DFT results

Compound & Space group & Case & Method & Density of states within about 0.4 eV of the Fermi level [states/eV per atom] \\
\hline
GaHf$_6$Sb$_2$ & No. 189 & Sb-site Bi (Bi$_\text{Sb}$), 1-in-6 replacement & hybrid DFT (HSE06) & 0.285 \\